Compound & Symmetry & Case & experimental value & Functional & Remark & γ$_{surf}$ [J m⁻²] \\
\hline
(1 1 0)-oriented CsCl-type MgRh surface & - & 8.8 Å slab & - & rVV10 & doubtful: it includes the strain energy of another functional's geometry & 1.7 \\
VPtNi & Imm2 & (010) surface, 5.5 Å film & - & DFT-PBE & - & 2.7 \\
rutile GeO2 & P42/mnm & (001) surface, 5.8 Å film & - & DFT-PBEsol & - & 1.3 \\
(1 1 1)-oriented α-AuTi$_{3}$ surface & #221 & 9.3 Å slab & - & PET-OMAD-S (machine-learned potential) & - & 1.9 \\
indium phosphide (InP) & - & (1 1 0)-oriented surface, 10.5 Å slab & surface energy 0.86 J/m² ((110) face, fracture surface energy) & RPBE+D3(BJ) & doubtful: it includes the strain energy of another functional's geometry & 1.0 \\
(1 1 0)-oriented Heusler Ru$_{2}$FeSi surface & - & 6.3 Å slab & - & DFT-PBEsol & - & 2.7 \\
(1 0 1)-oriented δ′-Ti$_{2}$N surface & - & 11.2 Å slab & - & DFT-PBEsol & - & 2.7 \\
(10-10)-oriented hcp Al surface & - & 7.4 Å slab & Al (fcc, Fm-3m): mean surface energy 1.14 J/m² & MS2 & doubtful: it includes the strain energy of another functional's geometry & 1.0 \\